When an O atom (bonded to 2 Ga and 1 Zn; 3.71 Å from the defect) at interstitial H (charge -1; as H on metal; nearest metals In at 1.7 Å, In at 3.0 Å, Ga at 3.2 Å, In at 3.3 Å and Zn at 3.6 Å) in InGaZnO₄ in a low-density amorphous state at 4.75 g/cm³ is calculated with r2SCAN (remark: such values missed their lab check; a learned potential made the glass; usually not the lowest form at this charge; the sign means little, as η is near 1), the quadrupole coupling C_Q of ¹⁷O is 4.23 MHz and the field-gradient asymmetry η is 0.93.